Task: estimate the r2SCAN+rVV10 result for a freestanding corundum-type Al$_2$O$_3$ (α phase, R-3c) nanosheet with (11-20) faces and a thickness of 6 cation layers (indexed on a 4.8 × 4.8 × 13.0 Å cell, in-plane lattice relaxed, with areas as cut, bare) (remark: not checked against measurements).
Answer: interlayer spacing between cation layers 1 and 2 (numbered from the surface, averaged over both faces) 2.367 Å, interlayer spacing between cation layers 2 and 3 (numbered from the surface, averaged over both faces) 2.389 Å and interlayer spacing between cation layers 3 and 4 (numbered from the surface, averaged over both faces) 2.384 Å

Q: What does r2SCAN give for I2 La2 P1 (P-3m1, No. 164) (remark: without dispersion, so weakly bound layers or chains may lie too far apart)?
A: The cell parameter a is 4.352 Å and the unit-cell edge length c is 11.212 Å.

Task: estimate the HSE06 on r2SCAN geometries result for an O atom (neighbours Ga at 1.86 Å (which has 5 O), Ga at 1.89 Å (4 O), Ga at 1.91 Å (5 O); 2.31 Å from the defect) at an O vacancy (charge +2; the missing O was bonded to 4 Ga; nearest metals Ga at 1.9 Å, Ga at 2.1 Å, Ga at 2.4 Å, Ga at 2.6 Å and Ga at 3.1 Å) in Ga$_2$O$_3$ (amorphous) (remark: such values missed their lab check; a learned potential made the glass).
Answer: C_Q(¹⁷O) 5.71 MHz and η$_Q$ 0.09

Q: What does PBEsol give for Pt_2 on tetragonal W$_2$N (β-Mo$_2$N type), clean (001) surface (lowest form found, unreacted with the surface) (remark: the same calculation in r2SCAN+rVV10 missed its lab check; rests on an intact structure that is metastable against reacting with the surface; the program warned about an electronic state; the surface is metastable, as it has a lower form)?
A: The average energy per atom needed to remove all atoms of the cluster from the surface to vacuum as free atoms is 6.18 eV.

Q: What does RPBE//rev-vdW-DF2 give for the C(CH$_2$CH$_3$)CH$_2$CHCHCHCH ring adsorbed on Ru(10-11) (remark: the same calculation in rev-vdW-DF2 missed its lab check)?
A: The formation energy relative to CH$_4$(g) and H$_2$(g) is 8.04 eV.

Task: estimate the scalar-relativistic CCSD(T) result for the V–Sb pair (neutral atoms, isolated) (lowest electronic state found, relative to the separate atoms) (remark: not checked against measurements; less sure, as one determinant describes the pair poorly).
Answer: energy relative to the separated atoms at R = 2.4 Å -1.477 eV

Q: What does ωB97X-D3(BJ) give for the reactant-side complex (gas-phase oxidative addition, Mo(C$_6$H$_6$)(CO)$_2$ + NH$_3$ → MoH(C$_6$H$_6$)(NH$_2$)(CO)$_2$) (singlet)?
A: The length of the N–H bond that is cleaved in the reaction is 1.01 Å, the MBO(N–H) for the bond broken during the reaction is 0.97, the r_Mo–N (bond formed during the reaction) is 2.29 Å, the bond order (Mayer) of the Mo–N bond formed on going from reactants to products is 0.37, the r_Mo–H (bond formed during the reaction) is 2.81 Å and the bond order (Mayer) of the Mo–H bond formed on going from reactants to products is 0.00.

Task: estimate the HSE06 + Boltzmann transport with a constant mean free path result for Al2 Ca1 Zn2 (I4/mmm, No. 139) (r2SCAN structure) (remark: the same calculation in r2SCAN missed its lab check).
Answer: Hall carrier density at 295 K from the absolute value of the average Hall coefficient 3.95 ×10²² cm⁻³ and Hall mobility at 295 K normalized to a 1 nm mean free path 1.36 cm² V⁻¹ s⁻¹

Q: What does r2SCAN give for interstitial B in C (Fd-3m) (remark: this charge state isn't settled)?
A: The distance between B and its nearest neighbor C in the +1 charge state is 1.32 Å.

Task: estimate the scalar-relativistic r2SCAN result for the V–Zr pair (neutral atoms, isolated) (lowest electronic state found).
Answer: E$_{HOMO}$ at R = 0.25 Å -4.60 eV, E$_{HOMO}$ at R = 0.3 Å -5.36 eV, E$_{HOMO}$ at R = 0.35 Å -5.32 eV, E$_{HOMO}$ at R = 0.4 Å -5.17 eV, E$_{HOMO}$ at R = 0.45 Å -4.28 eV and E$_{HOMO}$ at R = 0.5 Å -4.00 eV

Task: estimate the RPBE on r2SCAN geometries result for Cu at an Ti site in a-TiSi (mean over sites) (remark: not checked against measurements; a learned potential made the glass; other atoms move most in some hops; some hops differ from the host atom's; sites were chosen for an easy hop of the host's atom).
Answer: activation energy of the vacancy hop relative to that of Ti itself (difference in barriers minus vacancy binding) -0.61 eV

Task: estimate the ωB97X-D3(BJ) result for the oxidative addition reaction RhCl(CO) + SiH$_4$ → RhH(SiH$_3$)Cl(CO) in the gas phase.
Answer: r(Si···H) in the product (cleaved bond) 2.50 Å, MBO(Si···H) for the cleaved bond in the product 0.07, product Rh-Si bond length (bond formed by the reaction) 2.28 Å, BO_Mayer(Rh–Si) of the new bond in the product 1.02, product Rh-H bond length (bond formed by the reaction) 1.51 Å and BO_Mayer(Rh–H) of the new bond in the product 0.92

Q: What does PBEsol on rescaled r2SCAN geometries give for a free-standing 1.17 nm thick (110) film of Ta (Im-3m) (5 atomic layers, with 6.5 Cl atoms/nm² adsorbed in an ordered layer on the top face) (remark: not checked against measurements)?
A: The energy of adsorption per chlorine atom from 1/2 Cl$_2$, negative when bound, neglecting zero-point vibrations is -3.23 eV.

Task: estimate the HSE06 result for diffusion of the As interstitial or interstitialcy along the Σ13 (510)[001] symmetric tilt grain boundary in diamond-cubic Si (charge 0) (remark: not checked against measurements).
Answer: migration energy barrier in the [001] direction 1.36 eV, migration energy barrier in the [1-50] direction 1.54 eV, migration barrier along the easiest direction, referenced to bulk 1.18 eV and migration barrier in the easiest direction minus the bulk's, plus the segregation energy -1.08 eV

Q: What does scalar-relativistic r2SCAN give for the Rb–Bi pair (neutral atoms, isolated) (lowest electronic state found)?
A: The E$_{HOMO}$ at R = 1.4 Å is -3.88 eV, the E$_{HOMO}$ at R = 1.5 Å is -3.83 eV, the E$_{HOMO}$ at R = 1.6 Å is -3.78 eV, the E$_{HOMO}$ at R = 1.8 Å is -3.69 eV, the E$_{HOMO}$ at R = 2 Å is -3.62 eV and the E$_{HOMO}$ at R = 2.2 Å is -3.54 eV.

Task: estimate the r2SCAN result for Mg1 O1 (Fm-3m, No. 225) (in tension along [110], other stresses relaxed) (remark: past the first instability in r2SCAN).
Answer: transverse strain along [001] at 17.5% tensile strain -4.9 %, transverse strain along [001] at 20% tensile strain -5.5 %, transverse strain along [001] at 22.5% tensile strain -6.0 %, transverse strain along [001] at 25% tensile strain -6.6 %, transverse strain along [001] at 27.5% tensile strain -7.1 % and transverse strain along [001] at 30% tensile strain -7.6 %